missing N atom near the SiO2-on-Si3N4 interface, at a depth of 6.2 Å in amorphous Si3N4 from interface 2, 3-fold coordinated by Si | HISS (remark: one site in one model; a nearby site is lower; a lower state of another sort isn't counted; the same calculation in HSE06 missed its lab check) | disproportionation energy U_eff for 2 D^q → D^(q+1) + D^(q−1), q = +1: 1.09 eV | disproportionation energy U_eff for 2 D^q → D^(q+1) + D^(q−1), q = 0: 1.22 eV
Si vacancy near the interface of SiO2 on 4H-SiC(11-20), site coordinated to 4 C in the 4H-SiC layer, at a distance of 2.2 Å from interface 2 | r²SCAN (remark: one site in one model; the defect moves or rebonds away from this site; includes a wider rearrangement of the stack; the same calculation in HSE06 missed its lab check) | disproportionation energy U_eff for 2 D^q → D^(q+1) + D^(q−1), q = +1: 1.23 eV | disproportionation energy U_eff for 2 D^q → D^(q+1) + D^(q−1), q = 0: -0.40 eV | disproportionation energy U_eff for 2 D^q → D^(q+1) + D^(q−1), q = -1: 1.18 eV
N on O's site in amorphous In-Ga-Zn oxide (In:Ga:Zn = 1:2:1), at an O site originally bonded to Ga at 1.86 Å, In at 2.06 Å, In at 2.16 Å | DD-PBE0 (remark: a learned potential made the glass; not checked against measurements, and a related check on crystals missed; a single hole may be bound too weakly; one site in one model; may include the glass's own relaxation) | effective two-electron correlation energy (U_eff): 0.43 eV
amorphous Ga2O3 containing one interstitial O2 molecule, at the edge of a void, where it stays an S = 1 O2 molecule at net charge 0, neither O attached to a metal atom | HSE06 (relaxed in HSE06) (remark: a learned potential made the glass; not checked against measurements, and a related check on crystals missed; one site in one model) | effective two-electron correlation energy (U_eff): -1.52 eV
single O2 molecule in an interstitial position in amorphous InGaZnO4 cooled from the melt at 3 K/ps, at the edge of a void, where it stays an S = 1 O2 molecule at net charge 0, neither O attached to a metal atom | HISS (remark: a learned potential made the glass; not checked against measurements, and a related check on crystals missed; one site in one model) | effective two-electron correlation energy (U_eff): 0.18 eV
a Ga vacancy near the interface of Al2O3 on GaN(0001), 3.4 Å into the GaN from interface 1, the Ga face, (0001), of GaN against Al2O3, at a site bonded to 4 N | TASK (remark: one site in one model; the defect moves or rebonds away from this site; includes a wider rearrangement of the stack; the same calculation in HSE06 missed its lab check) | disproportionation energy U_eff for 2 D^q → D^(q+1) + D^(q−1), q = 0: 0.50 eV
amorphous indium gallium zinc oxide (In:Ga:Zn = 2:1:2 in atomic ratio) with interstitial oxygen, local structure when q = 0: peroxide unit, one O bound to Zn/In at 1.95/2.14 Å, the other to In/In at 2.17/2.34 Å | DD-PBE0 (remark: a learned potential made the glass; not checked against measurements, and a related check on crystals missed; a single hole may be bound too weakly; one site in one model) | effective two-electron correlation energy (U_eff): -0.94 eV
N-doped amorphous In-Zn-O (one N_O, In:Zn = 1:5), O site originally coordinated by two Zn at 2.00 and 2.11 Å and two In at 2.15 and 2.21 Å | r²SCAN (remark: a learned potential made the glass; not checked against measurements, and a related check on crystals missed; a single hole may be bound too weakly; one site in one model) | effective two-electron correlation energy (U_eff): -0.01 eV